Compound; Space group; System; Theory; Remark; Substitution energy [eV]
TlHCl2; P2_1/m, no. 11; In atom occupying a Tl lattice site, on 1 of 8 sublattice sites; HSE; doubtful: it includes the strain energy of another functional's geometry; 0.53
Ga5PAs3Sb; Cm, no. 8; S atom occupying a Sb lattice site, on 1 of 5 sublattice sites; PET-OMat-S (machine-learned potential); -; -0.76